Computed values

Q: What does r2SCAN+D4+SOC give for BaMgS2(010) surface (Pmmn, no. 59) (12.5-Å-thick slab)?
A: The electron affinity (EA) is 2.35 eV.

Q: What does HISS give for the (100) surface of Ruddlesden-Popper Sr2TiO4 (I4/mmm) (5.8 Å film)?
A: The electron affinity (EA) is 1.25 eV.

Q: What does LDA give for the (001) surface of SnO2 (Fd-3m) (4.5 Å film)?
A: The electron affinity (EA) is 5.48 eV.
In experiments on SnO2 (P42/mnm), the electron affinity is 4.5 eV.

Q: What does HISS give for H2PdRb2(001) surface (I4/mmm, no. 139) (6.3-Å-thick slab)?
A: The electron affinity (EA) is 0.53 eV.

Q: What does r2SCAN+rVV10 give for CrF6InSc(100) surface (C2, no. 5) (11.6-Å-thick slab)?
A: The electron affinity (EA) is 2.87 eV.

Task: estimate the HLE16 result for a neutral Ti-on-Zr antisite in a sheet of ZrTiI4 (36-atom cell).
Answer: electron affinity (EA) 5.37 eV

Q: What does r2SCAN+D3(BJ)-ATM give for GeO6Ti2(001) surface (P42/mnm, no. 136) (17.6-Å-thick slab)?
A: The electron affinity (EA) is 4.37 eV.

Q: What does HSE12s give for BiRuSb(010) surface (P21/c, no. 14) (6.8-Å-thick slab)?
A: The electron affinity (EA) is 4.52 eV.

Task: estimate the HISS result for Al2AsInSb2(010) surface (Imm2, no. 44) (6.5-Å-thick slab).
Answer: electron affinity (EA) 4.81 eV

Task: estimate the r2SCAN+rVV10 result for As5Ga4In(100) surface (I-4m2, no. 119) (6.1-Å-thick slab).
Answer: electron affinity (EA) 4.75 eV

Task: estimate the r2SCAN+D3(BJ) result for a two-dimensional crystal of Ga4SSe3 (C2/m, no. 12) (2-layer stack).
Answer: electron affinity (EA) 3.76 eV

Task: estimate the LAK result for Te_{S} (site 2 of 2) in a sheet of Br2HfS2 (1-in-12 replacement).
Answer: electron affinity (EA) 4.16 eV

Task: estimate the r2SCAN result for Sb_{Se} in a sheet of CrSeBr (chromium selenide bromide) (1-in-12 replacement) (remark: doubtful).
Answer: electron affinity (EA) 5.72 eV

Task: estimate the LAK result for the (100) face of Ge (germanium) (P43212, no. 96) (11.9 Å thick hydrogen-passivated film).
Answer: electron affinity (EA) 3.52 eV

Q: What does vdW-DF2 give for AsCaPt(110) surface (Pmc21, no. 26) (7.8-Å-thick slab)?
A: The electron affinity (EA) is 3.35 eV.

Task: estimate the BEEF-vdW result for CdHgSSe(100) surface (Pmn21, no. 31) (6.3-Å-thick slab).
Answer: electron affinity (EA) 4.57 eV